At the transition-state theory on HSE06-D3(BJ)//r2SCAN+rVV10 level, the reaction O-H* + Sb(NMe2)3 → O-Sb(NMe2)2* + HNMe2 (first ligand exchange) on OH-terminated α-cristobalite SiO2(101), 4.9 single SiOH/nm² (surface supercell of 1.63 nm²) (remark: r2SCAN+rVV10 missed its lab check on barriers; a barrierless path may exist) shows a base-10 logarithm of the rate constant (s⁻¹) at 100 °C, with the adsorbed state as the initial state of 10.4, a base-10 logarithm of the rate constant (s⁻¹) at 200 °C, with the adsorbed state as the initial state of 10.7, a base-10 logarithm of the rate constant (s⁻¹) at 300 °C, with the adsorbed state as the initial state of 10.9 and a base-10 logarithm of the rate constant (s⁻¹) at 400 °C, with the adsorbed state as the initial state of 11.1.
According to transition-state theory on rev-vdW-DF2//r2SCAN+rVV10, the reaction Si-H* + Ge(OEt)4 → Si-Ge(OEt)3* + EtOH (ligand exchange on a hydrogen-ended surface) on 2×1-reconstructed Si(100) surface with each dimer atom capped by a single hydrogen atom (simulation cell of area 1.18 nm²) (remark: not checked against measurements; crowded by its periodic images) has a log_10 k(100 °C) for barrier crossing by the adsorbed reactant (k in s⁻¹) of -5.1, a log_10 k(200 °C) for barrier crossing by the adsorbed reactant (k in s⁻¹) of -1.3, a log_10 k(300 °C) for barrier crossing by the adsorbed reactant (k in s⁻¹) of 1.2 and a log_10 k(400 °C) for barrier crossing by the adsorbed reactant (k in s⁻¹) of 2.9.
At the transition-state theory on RPBE//r2SCAN+rVV10 level, the etch step (*N)2(*NH)SiF + HF(g) + H2O(g) → (*N)2SiF2···*NH2 + H2O(g) (HF adding across the Si-N back bond (to *NH), with H2O as the proton's relay; biaxially strained by -4%) on (0001) face of beta-Si3N4 carrying 6.0 NH2 and 6.0 NH groups per square nanometer (in-plane cell area of 1.38 nm²) (remark: r2SCAN+rVV10 missed its lab check on barriers; other bonds change too) shows a log10 of the forward rate constant (s⁻¹) at 25 °C, starting from the adsorbed reactant of -15.3, a log10 of the forward rate constant (s⁻¹) at 250 °C, starting from the adsorbed reactant of -3.5 and a log10 of the forward rate constant (s⁻¹) at 600 °C, starting from the adsorbed reactant of 2.7.
At the transition-state theory on ωB97M-V//r2SCAN+rVV10 level, the etch step (*Ge)2(*SiF)GeF + HF(g) → (*Ge)2GeF2 + *SiHF (HF breaking the Ge-Si dimer bond) on Si0.5Ge0.5(100)-(2×1), with one F on each dimer atom (1.22 nm² cell) (remark: r2SCAN+rVV10 missed its lab check on barriers; one random arrangement of the alloy) shows a base-10 logarithm of the forward rate constant in s⁻¹ at 25 °C, with the adsorbed state as the initial state of -17.3, a base-10 logarithm of the forward rate constant in s⁻¹ at 250 °C, with the adsorbed state as the initial state of -4.4 and a base-10 logarithm of the forward rate constant in s⁻¹ at 600 °C, with the adsorbed state as the initial state of 2.5.